Compound, Case, Method, Remark, Result
gas-phase ligand exchange RhCp(CO)2 + Al(CH3)3 → Rh(CH3)(CO)2 + Al(CH3)2Cp, -, ωB97X-D3(BJ), -, "activation entropy at 298 K and 1 bar (from separated reactants, singlet path) -200.0 J/(mol K); zero-point contribution to the activation enthalpy (from separated reactants, singlet path) 5.1 kJ/mol"
non-crystalline SiO₂, "one HF molecule, TS geometry at one supercell's bottleneck, ringed by 9 Si and 9 O atoms and centred 2.19 Å from the nearest atom of the empty host, with a closest H–O contact of 1.76 Å", r²SCAN+rVV10, a learned potential made the glass, harmonic wavenumber of the guest with the glass held still (highest mode) 3660 cm-1; harmonic wavenumber of the guest with the glass held still (2nd highest mode) 680 cm-1; harmonic wavenumber of the guest with the glass held still (3rd highest mode) 570 cm-1; harmonic wavenumber of the guest with the glass held still (4th highest mode) 310 cm-1; harmonic wavenumber of the guest with the glass held still (5th highest mode) 170 cm-1
"interfacial Co in the Cu(111)/N-TaN(0001) coincidence interface (N-terminated TaN, WC structure type)", "solute on the most open Cu site, one per 0.66 nm², 4:3 cell match, 30° rotation, TaN strain -0.6% and -0.6%", DFT-r2SCAN, "not checked against measurements; an idealized interface, with no sites tried inside the TaN", segregation energy from a substitutional site in bulk Cu (negative if bound) 0.01 eV
clean W(110), "reaction Ru(EtCp)2 → Ru(EtCp)* + EtCp* (Ru(EtCp)2 = bis(ethylcyclopentadienyl)ruthenium) at a full inhibitor layer of acetic acid (bound by AcOH → C2H3O2* + ½ H2; 7.4 per nm²), supercell area 1.48 nm², p_gas = 10 Pa", transition-state theory on r²SCAN+rVV10, "not checked against measurements; a surface atom is drawn up, over an unknown barrier; from a constrained structure, not a true saddle; its electronic state is in doubt; the inhibitors move aside, over an unknown barrier; with estimated vibrations", log10 of the prefactor of the reaction from the adsorbed state in s⁻¹ (250 °C) 12.6; log10 of the rate constant of the reaction from the adsorbed state in s⁻¹ (250 °C) -87.1